orthorhombic W3V (space group Cmcm, no. 63), using the Nb3V cell parameters | MVS | theoretical band gap 0.00 eV
tetragonal Ta3W2Ru (space group P4/mmm, no. 123) | SevenNet-0 (machine-learned potential) | volume 16.8 Å³ per atom